Simulation summary

(110)-oriented L10 MnGa surface, 11.5 Å thick film by DFT (PBE) → surface energy per unit area 1.4 J m⁻²
sodium magnesium chloride (Na2MgCl4) (Pbam), (100) face, 10.3 Å thick film by DFT (PBEsol) → surface energy per unit area 0.3 J m⁻²
(11-20)-oriented rhombohedral lanthanum gallate surface, 5.6 Å thick film by MACE-MPA-0 (machine-learned potential) → surface energy per unit area 0.8 J m⁻²
(010)-oriented Pd1 S1 Se1 surface (P21/c), 11.5 Å thick film by DFT (PBEsol) → surface energy per unit area 0.7 J m⁻²